Simulation summary

At the r2SCAN+rVV10 level, a surface O atom (bonded to H and Si, and to Hf of the adsorbate; 0.3 Å below the adsorbate-free surface's top heavy atom) beside intact adsorbed HfCl4 on dried amorphous SiO2, with strained, exposed Si and 1.4 free OH per nm² (coverage 0.69 per nm²) (remark: one small patch, and a learned potential made the glass; the surface is metastable, as it has a lower form; at best metastable, as a reacted form is lower) shows a bond length d(O-H) of 0.97 Å, a bond length d(O-Si) of 1.68 Å and a r(O_surf–Hf_ads) of 2.30 Å.